Calculated properties

At the DFT (PBE) level, Ga substituting for Si in CsCl-type RuSi [Pm-3m] (1 in 16) shows an electronic density of states near the Fermi level (within about 0.4 eV) of 0.160 states/eV per atom. At the r2SCAN meta-GGA level, ZrVN₂ [P-3m1, trigonal] (biaxially strained by -4.5% in the ordered crystal's own (0001) plane) shows an electronic density of states near the Fermi level (within about 0.4 eV) of 0.513 states/eV per atom. According to r2SCAN meta-GGA, Ag₃AsO₄ [P-43n, cubic] (remark: doubtful) has an electronic density of states near the Fermi level (within about 0.4 eV) of 0.056 states/eV per atom. According to DFT-LDA, Ag2Au3In5 [Pm] has an electronic density of states near the Fermi level (within about 0.4 eV) of 0.344 states/eV per atom. At the DFT (PBE) level, CuIrO₃ [R-3c, rhombohedral] shows an electronic density of states near the Fermi level (within about 0.4 eV) of 0.767 states/eV per atom. According to DFT (PBEsol), Hf₃Zr₂N₅ [R-3m, rhombohedral] has an electronic density of states near the Fermi level (within about 0.4 eV) of 0.321 states/eV per atom. Experiment gives Fe3O4 (Fd-3m) an ordered moment of 3.6 μB (single crystal, for Fe, 298 K, B (octahedral) site, possibly 1.2% Ti, room temperature uncertain). According to RPBE+U, Fe₃O₄ [F-43m, cubic] has an electronic density of states near the Fermi level (within about 0.4 eV) of 0.327 states/eV per atom, a spin polarisation near the Fermi level of -100 % and a highest spin moment of any atom of 4.332 μB. At the revPBE+D3(BJ) level, InBAl₂Sb₄ [Pmm2, orthorhombic] shows an electronic density of states near the Fermi level (within about 0.4 eV) of 0.048 states/eV per atom. According to DFT-LDA, TaMoS₂Se₂ [P3m1, trigonal] (remark: doubtful) has an electronic density of states near the Fermi level (within about 0.4 eV) of 0.361 states/eV per atom. According to rev-vdW-DF2, a neutral S vacancy defect (Va(S)) (site 4 of 4) in W₃VS₈ [Pmm2, orthorhombic] (24 atoms per supercell) (remark: doubtful) has an electronic density of states near the Fermi level (within about 0.4 eV) of 0.272 states/eV per atom. At the r2SCAN meta-GGA level, a neutral Pd interstitial in PdNiSi4 [R-3m] (24-atom cell) shows an electronic density of states near the Fermi level (within about 0.4 eV) of 0.312 states/eV per atom. According to DFT (PBE), Li₁₁Mg [P-6m2, hexagonal] has an electronic density of states near the Fermi level (within about 0.4 eV) of 0.433 states/eV per atom. At the PBE+D3(BJ) level, N-site Ge (Ge(N)) (next to 1 Al and 3 Ga) in Ga₃AlN₂P₂ [P3m1, trigonal] (1 of 8 replaced) shows an electronic density of states near the Fermi level (within about 0.4 eV) of 0.144 states/eV per atom. At the DFT (PBE) level, Os-site Co (Co(Os)) in CsCl-type ZrOs (doped with 12.5% cobalt) (remark: doubtful) shows an electronic density of states near the Fermi level (within about 0.4 eV) of 0.318 states/eV per atom. According to DFT (PBEsol), a neutral C vacancy defect (v(C)) in NbC [I4/mmm, tetragonal] ((001)-oriented, in-plane biaxial strain of +1.6%, supercell size 32 atoms) has an electronic density of states near the Fermi level (within about 0.4 eV) of 0.377 states/eV per atom. According to WC, a neutral N interstitial in Hf2TiC3 [P-3m1] (24-atom cell) has an electronic density of states near the Fermi level (within about 0.4 eV) of 0.210 states/eV per atom. According to MS2, Sr₂TaTiO₆ [Fm-3m, cubic] has an electronic density of states near the Fermi level (within about 0.4 eV) of 0.204 states/eV per atom. At the DFT (PBE) level, a neutral In vacancy in Pd5InAs [P4/mmm] (28-atom cell) shows an electronic density of states near the Fermi level (within about 0.4 eV) of 0.337 states/eV per atom. At the PW91 level, Se-site Br (Br(Se)) in In₃Ga₂Te₃Se₂ [C2/m, monoclinic] (doped with 25% bromine) shows an electronic density of states near the Fermi level (within about 0.4 eV) of 0.436 states/eV per atom. At the MS2 level, Zr-site Sc (Sc(Zr)) in Zr₂NiAs₂ [P6₃/mmc, hexagonal] (doped with 25% scandium) shows an electronic density of states near the Fermi level (within about 0.4 eV) of 0.293 states/eV per atom. At the DFT (PBEsol) level, Nb3Ir [Pm-3n] shows an electronic density of states near the Fermi level (within about 0.4 eV) of 0.758 states/eV per atom. According to DFT (PBEsol), Zr₁₀AlGaSn₆ [P-31m, trigonal] has an electronic density of states near the Fermi level (within about 0.4 eV) of 0.601 states/eV per atom and an energy relative to the composition-weighted average of Zr₅AlSn₃ and Zr₅GaSn₃ in their P63/mcm forms of 0.926 meV/atom. According to DFT (PBE), CdZnPF [P-6m2, hexagonal] has an electronic density of states near the Fermi level (within about 0.4 eV) of 0.069 states/eV per atom. At the DFT (PBEsol) level, CdSnSb2 [R3m] shows an electronic density of states near the Fermi level (within about 0.4 eV) of 0.235 states/eV per atom.